ωB97M-V/C-PCM//B3LYP-D4 gives the aqueous reaction SiF3(C≡CH) + H2O → C2H2 + SiF3(OH) (undissociated species, c = 1 mol/L, pure H2O as implicit solvent only) (remark: checked against only a few measurements) a Gibbs free energy of reaction at 25 °C of -79.1 kJ mol⁻¹.

r²SCAN predicts that Mo on B's site in zinc-blende BP (F-43m) (neutral, 1 unpaired electron) (remark: rough, as its electronic state depends on the k-points) has a Mo-P bond length (4 nearest P atoms) of 2.24 Å and a Mo–P stretching force constant for the 4 nearest P neighbors of 17.6 eV/Å².

DD-PBE0 on HSE06 geometries predicts that Co on C's site in C (Fd-3m) (charge -2, spin 3/2, about Td symmetry, nucleus: Co with 4 C at 1.78 Å, part of the defect and with the most spin) (remark: not checked against measurements) has a ⁵⁹Co nuclear quadrupole coupling constant of 0.00 MHz.

rev-vdW-DF2 on r2SCAN+rVV10 geometries gives the reaction Ti-O + CH3OH → Ti-OCH3 + H-O of one molecule with one Ti-O bond in amorphous TiO2 (at one 1.84 Å bond picked for a low transition state, with the attacked Ti bonded to 6 O, and the leaving O to 2 Ti at an angle of 101° to the bond) (remark: not checked against measurements; a learned potential made the glass; other bonds change too; the search is unsure in glasses with a metal; includes a lasting rearrangement of the glass) an encounter complex energy relative to the infinitely separated molecule and glass of 0.16 eV.

ωB97X-D3(BJ) predicts that the reactant complex of the gas-phase reaction Hf(N(CH3)2)3Cp + cyclo[NHSiH2NHSiH2] → Hf(NHSiH2NHSiH2(cyclo[CHCHCHCHCH]))(N(CH3)2)3 (singlet; second reactant: a molecular model of a silazane ring of two Si; surface modeled: silicon nitride) has a Si–C distance (bond formed in the reaction) of 3.32 Å and a Mayer bond order of the Si–C bond formed in the reaction of 0.00.

HISS predicts that O vacancy in the vicinity of the a-SiO<sub>2</sub>/a-Y<sub>2</sub>O<sub>3</sub> interface (0.7 Å into the amorphous Y2O3 from interface 1, total charge 0, reaction: the O vacancy + H2 → 2 H on its cations) (remark: one path at one site in one model; the H2 is bound to the site; not checked against measurements) has an activation barrier in the forward direction of 0.10 eV, an activation energy for the reverse reaction, E<sub>a</sub>,r of 1.50 eV and a reaction energy (negative = exothermic) of -1.40 eV.

HSE06 gives a cadmium substitutional on gallium (Cd<sub>Ga</sub>) in ordered Ga<sub>0.25</sub>Al<sub>0.75</sub>P (P-43m) (alloy with ordered site occupancies) (remark: may be too deep; not checked against measurements) a (0/-) defect level above the top of the valence band of 0.37 eV and a (0/-) defect level below the bottom of the conduction band of 1.93 eV.

r2SCAN ΔSCF on r2SCAN+rVV10 geometries predicts that a C atom (bonded to 3 H and C; 1.6 Å above the adsorbate-free surface's top heavy atom) of intact adsorbed acetylacetone (enol) on hydroxylated α-Al2O3(1-102), with 4.1 terminal OH and 4.1 bridging OH per nm² (coverage 0.82 per nm²) (remark: at best metastable, as a reacted form is lower) has a C 1s binding energy (referenced to the vacuum level of the adsorbate-free surface, calibrated to one measured line) of 290.17 eV.

r²SCAN gives an O atom (bonded to 4 In; 3.40 Å from the defect) at an O vacancy (charge +2; the missing O was bonded to 1 In and 2 Ga; nearest metals Ga at 2.6 Å, In at 2.7 Å, In at 2.9 Å, Ga at 2.9 Å and Ga at 3.5 Å) in amorphous indium gallium oxide with an atomic In:Ga ratio of 2:1 (remark: such values missed their lab check; a learned potential made the glass; includes a lasting rearrangement of the glass) an oxygen-17 quadrupolar coupling C_Q of 2.91 MHz and an asymmetry parameter η of the electric field gradient tensor of 0.78.

PBE0-D3(BJ)/SMD//B3LYP-D4 gives the aqueous cleavage of the Si-O bond of Si(OSiH3)(OH)F-OSiH3 (a cluster model of SiO2) by HF2⁻ with NH4⁺ (3 further explicit waters, etchant at 1 mol/L, its parts already together, associative path) (remark: this method missed its lab check; the change with temperature is unreliable) a base-10 logarithm of the per-bond Eyring rate in s⁻¹ at 80 °C and a pre-associated etchant concentration of 1 mol L⁻¹ of 4.6.

r²SCAN predicts that a Ga atom (bonded to 4 O; 3.65 Å from the defect) at an O vacancy with one H 2.5 Å away (charge -1; as H on metal; the missing O was bonded to 2 Ga and 2 Zn; the metals nearest to the vacant site are Zn at 1.6 Å, Ga at 2.1 Å, Ga at 2.2 Å, Zn at 2.4 Å and Ga at 3.6 Å) in amorphous Ga-Zn oxide (Ga:Zn = 2:1) (remark: not checked against measurements; a learned potential made the glass; metals trap two of the electrons; without the cell's charged background, about 0.2 eV higher per unit of positive charge; with the core hole its sign may differ) has an initial-state chemical shift of the Ga 1s binding energy from its mean in the defect-free film of 0.08 eV and a Ga 1s BE shift (initial state only, same atom, defective minus pristine) of 0.06 eV.

HISS gives an O vacancy near the interface between amorphous Al<sub>2</sub>O<sub>3</sub> and monolayer WSe<sub>2</sub>, Al<sub>2</sub>O<sub>3</sub> on top (d = 2.5 Å from interface 2 into a-Al<sub>2</sub>O<sub>3</sub>, local coordination 3 × Al) (remark: one site in one model; not converged with the cell's size; a lower structure may be missing; the same calculation in HSE06 missed its lab check) a thermodynamic charge transition level ε(+2/0) relative to the valence band maximum of monolayer WSe<sub>2</sub> of 0.58 eV.

r2SCAN ΔSCF gives an O atom (neighbours In at 2.19 Å (which has 6 O), In at 2.20 Å (6 O), In at 2.24 Å (6 O), In at 2.36 Å (6 O), In at 2.46 Å (6 O)) in amorphous oxide with a metal composition of In:Ga:Zn = 4:1:1 (melt-quench model no. 6, without defects) (remark: not checked against measurements; a learned potential made the glass) an O 1s core-level binding energy shift relative to the O average in the defect-free film of -0.02 eV.

rev-vdW-DF2 gives the reaction CH* → C* + H* on Al/Ru-terminated RuAl(110) (remark: this method missed its lab check) an activation barrier relative to the adsorbed reactant of 0.95 eV.

r2SCAN with semicore states predicts that an O atom (bonded to 2 Ga and 1 Zn at 1.86 to 1.87 Å) in amorphous Ga-Zn oxide (Ga:Zn = 1:1) (defect-free, quenched sample 6) (remark: such values missed their lab check; a learned potential made the glass) has an oxygen-17 quadrupolar coupling C_Q of 5.23 MHz.

CCSD(T)//ωB97X-D3(BJ) gives the gas-phase dissociative ionization e⁻ + SnMe3(SMe) → SnMe3⁺ + SMe + 2 e⁻ (remark: not checked against measurements) a thermochemical threshold at 0 K of 9.49 eV.